First-principles data

| formula | space group | case | functional | remark | result |
|---|---|---|---|---|---|
| additional H atom in a-Ta2N | - | multi-cell average, minimum-energy site | r2SCAN meta-GGA | a learned potential made the glass | distance from H to the nearest host atom 1.95 Å; coordination number of H 3 |
| OH-covered SiO2 (101) surface (α-cristobalite model) with 4.9 (Si-O)3Si-OH groups per nm² | - | etch step (*O)2SiF2 + HCl(g) + H2O(g) → (*O)SiClF2 + *OH + H2O(g) (HCl breaking the Si-O back bond, with H2O as the proton's relay; once the site has reacted with 1 HF), simulation cell with a 1.63 nm² cross-section parallel to the surface | ωB97M-V//r²SCAN+rVV10 | r2SCAN+rVV10 missed its lab check on barriers; a better way to the gas may need less; a higher saddle may lie on the way; the saddle covers only a later part of the step; the saddle covers only part of the step | overall activation energy with desorption included, taken as the largest climb from any state to a later one 1.08 eV |
| Gd-substituted wurtzite GaN (33.3% cation-site substitution) | - | (0001)-oriented film at +1% biaxial strain, single Ga32Gd16N48 special quasirandom structure, monodomain | DFT (PBEsol) | the same calculation in r2SCAN+rVV10 missed its lab check | effective piezoelectric coefficient d33,f of a clamped film along the film normal 9.14 pm/V |
| chlorinated (-111) surface of monoclinic HfO2 with terminal and bridging Cl coverages of 2.3 and 6.9 nm⁻², respectively | - | reaction Cl* + MoOCl4 → MoOCl5* (bound by one of its O in the place of that Cl), 1.31 nm² periodic slab, gas held at 10 Pa | transition-state theory on ωB97M-V//r²SCAN+rVV10 | r2SCAN+rVV10 missed its lab check on sticking probabilities; includes the strain of a crowded layer | kB T² d ln k/dT for the reaction from the adsorbed state at 250 °C 1.05 eV; log10[k(250 °C)/s⁻¹] for the adsorbed precursor state reacting 1.3; log10(k_rev/s⁻¹) at 250 °C 11.4; log10 of the one-way (forward) rate per site in s⁻¹ at 250 °C, with no reverse reaction -5.5 |
| amorphous InGaZnO4 | - | Zn atom (bonded to 4 O; 3.80 Å from the defect) at interstitial H (charge -1; as a hydroxyl; nearest metals In at 2.5 Å, In at 2.5 Å, In at 2.6 Å, Zn at 2.9 Å and Ga at 3.1 Å) | HSE06 on r²SCAN geometries | such values missed their lab check; a learned potential made the glass; metals trap two of the electrons, and in HSE06 such forms are almost never as stable as charge +1; includes a lasting rearrangement of the glass; the sign means little, as η is near 1 | nuclear quadrupole coupling constant C_Q of ⁶⁷Zn -27.5 MHz |
| gas-phase reaction Ga(guan) → Ga + guan | - | guan: N,N'-diisopropyl-2-dimethylamidoguanidinato | ωB97M-V//PBE0-D3(BJ) | not checked against measurements; unsure, as CCSD(T) disagrees | bond dissociation enthalpy at 298 K 357.8 kJ mol⁻¹; reaction free energy at 298 K and 1 bar 316 kJ mol⁻¹; reaction free energy at 500 K and 1 bar 287 kJ mol⁻¹; reaction free energy at 700 K and 1 bar 257 kJ mol⁻¹ |
| amorphous SiO2 on (010) β-Ga2O3 | - | O atom (bonded to 1 Si at 1.59 Å and 1 Ga at 1.82 Å with an angle of 157°; 1.0 Å into the β-Ga2O3 from the interface) in a stack | r²SCAN ΔSCF on HSE06 geometries | atoms' shifts narrowly missed their lab check; one small model of the interface | ΔEB(O 1s) relative to the average inside β-Ga2O3 -0.83 eV |
| SiCl2CH3* on W(110) | - | - | rev-vdW-DF2 | - | total net Bader charge summed over the adsorbate atoms -0.47 e; adsorption-induced work function change at a coverage of one adsorbate per 1.14 nm² -0.47 eV; highest harmonic wavenumber of the adsorbate 3034 cm⁻¹ |
| wurtzite AlN with Sc on 33.3% of the cation sites | - | (0001) film at -3% biaxial strain, one quasi-random Al32Sc16N48 cell, uniform polarization reversal through the layered hexagonal structure | r²SCAN+rVV10 | this method missed its lab check; real films switch at far lower fields | theoretical intrinsic coercivity from the steepest slope of the polarization-reversal path, forward 36.2 MV/cm; backward-switching intrinsic Ec, from the steepest gradient of the energy–polarization path 36.2 MV/cm |
| substitutional N at the O site in a-InGaZnO with In:Ga:Zn = 1:3:2 | - | O site originally coordinated by two Ga (1.82, 1.83 Å) and one Zn (1.99 Å), Fermi level at the CBM, referenced to ½N2 and ½O2 | HISS | a learned potential made the glass; not checked against measurements, and a related check on crystals missed; a single hole may be bound too weakly; one site in one model | energy required to form the defect in charge state 0 4.79 eV |
| Ta(NH2)Cl3* → TaCl3* + NH2* on the N-terminated ε-TaN(10-11) surface | - | - | harmonic transition-state theory on r²SCAN+rVV10//rev-vdW-DF2 | the same calculation in rev-vdW-DF2 missed its lab check on barriers | log10 k_fwd (s⁻¹) at 200 °C 7.8; log10 k_fwd (s⁻¹) at 300 °C 8.8; log10 k_fwd (s⁻¹) at 400 °C 9.4; log10 of the reverse rate coefficient in s⁻¹ per surface site at 300 °C, for unit coverages of the reacting species 4.4 |
| amorphous In-Ga-Zn-O (In:Ga:Zn = 1:4:1) | - | O atom (neighbours Zn at 1.98 Å (which has 4 O), Zn at 1.98 Å (5 O), Ga at 2.13 Å (5 O), In at 2.24 Å (5 O); 3.35 Å from the defect) at an O vacancy (charge +1; the missing O was bonded to 1 In, 1 Ga and 1 Zn; nearest metals Ga at 1.7 Å, In at 2.0 Å, Zn at 2.5 Å, Ga at 3.2 Å and Ga at 3.5 Å) | r2SCAN meta-GGA | not checked against measurements; a learned potential made the glass; this form is never the stable one in HSE06 | oxygen-17 isotropic hyperfine coupling (HFC) -44.0 MHz; principal ¹⁷O HFCC (smallest in magnitude) -31.4 MHz; ¹⁷O HFC tensor principal value of intermediate magnitude -31.4 MHz; principal value of A(¹⁷O) with the largest magnitude -69.2 MHz |
| Y_i in a-SiN:H ([H] = 20 at.%) | - | most stable site in each amorphous cell, cell-averaged | HSE06 on r²SCAN geometries | not checked against measurements; the glass is a bond-switching model | (1+/3+) transition level above the valence band 1.71 eV |
| tetragonal dimolybdenum nitride | I41/amd | randomly distributed N vacancies, defect-to-lattice-site ratio 3.1:100, corresponding to 9% of the nitrogen positions | DFT (PBEsol) | the perfect host distorts too; even the perfect host changes shape in PBEsol, so it may not keep this structure | g(EF), electronic density of states per atom at the Fermi level 0.57 states/(eV atom) |
| Mo(N(CH3)2)4 adsorbed on Mo(110) precovered with 24.0 B per nm² | - | 1.75 nm² cell | rev-vdW-DF2 | the search may have missed a lower arrangement of the layer | d(Mo_ads–B_surf), shortest 2.26 Å; d(N_ads–B_surf), shortest 1.53 Å; length of the longest Mo-N bond within the adsorbed species 2.29 Å; length of the longest C-N bond within the adsorbed species 1.48 Å |
| H/Si(110) (1 H on each first-layer Si) | - | reaction Si-H* + PCl3 → Si-Cl* + PHCl2, 1.25 nm² periodic slab, gas held at 10 Pa | transition-state theory on rev-vdW-DF2//r²SCAN+rVV10 | this method missed its lab check on sticking probabilities | log10 of the site-normalized net reaction rate in s⁻¹ at 150 °C, with competing channels neglected -18.0; log10 of the site-normalized net reaction rate in s⁻¹ at 250 °C, with competing channels neglected -14.5; log10 of the site-normalized net reaction rate in s⁻¹ at 350 °C, with competing channels neglected -12.1; log10 of the site-normalized net reaction rate in s⁻¹ at 450 °C, with competing channels neglected -10.3 |